| Compound | System | Functional | Remark | Result |
|---|---|---|---|---|
| the reaction H2* → 2 H* on Mo(110) precovered with 8.0 O per nm² | 1.12 nm² cell | RPBE//rev-vdW-DF2 | not checked against measurements | reaction energy with each species adsorbed separately -0.60 eV |
| clean ruthenium (0001) surface | reaction MoO2Cl2 → MoO2Cl2* (between the inhibitors) at a full inhibitor layer of trimethoxy(propyl)silane (bound by Si(nPr)(OMe)3 → SiC6H15O3* + ½ H2; 1.9 per nm²), slab cell with a surface area of 1.57 nm² | r²SCAN+rVV10 | not checked against measurements; the inhibitors move aside, over an unknown barrier | ΔE_r for forming the adsorbed products from the non-interacting reactants -2.07 eV |
| TiN(111), with a full layer of NH in the places of the next N | reaction N-H* + Ru(EtCp)2 → N-Ru(EtCp)* + EtCpH (Ru(EtCp)2 = bis(ethylcyclopentadienyl)ruthenium), 0.93 nm² cell | RPBE//r²SCAN+rVV10 | not checked against measurements | overall energy change of reaction from isolated reactants to isolated products 1.51 eV |
| clean copper (111) surface | reaction Hf(NEtMe)4 → Hf(NEtMe)3* + NEtMe* (Hf(NEtMe)4 = tetrakis(ethylmethylamido)hafnium) at a full inhibitor layer of acetylacetone (enol) (bound by Hacac → C5H7O2* + ½ H2; 2.7 per nm²), slab cell with a surface area of 1.48 nm² | optB88-vdW//r²SCAN+rVV10 | not checked against measurements; a product has no bond to the surface, and might desorb; includes a rearrangement of the surface; the inhibitors move aside, over an unknown barrier | ΔE_r for forming the adsorbed products from the non-interacting reactants -1.99 eV |